Calculated properties

Q: What does RPBE//r2SCAN+rVV10 give for the reaction AsH2C(CH3)3(g) → AsHC(CH3)3* + H* (dissociative adsorption) at the two atoms of one dimer (bare As and bare As) on clean InAs(001)-β2(2×4) (the dimer is a top one, 2.96 nm² cell) (remark: not checked against measurements; the adsorbed state is at another site)?
A: The binding energy before reaction (negative if bound) is -0.02 eV.

Task: estimate the rev-vdW-DF2//r2SCAN+rVV10 result for the reaction O-AlMeCl* + NH3 → O-AlMe(NH2)* + HCl (co-reactant's ligand exchange; following O-H* + AlMe2Cl → O-AlMeCl* + CH4; the grafted Al is bonded to one O and one OH of the surface) on α-cristobalite SiO₂(101) surface with 4.9 single silanol groups/nm² (1.63 nm² supercell) (remark: not checked against measurements; includes a rearrangement of the surface).
Answer: initial-state adsorption energy ΔE_ads (negative if energetically favourable) -1.18 eV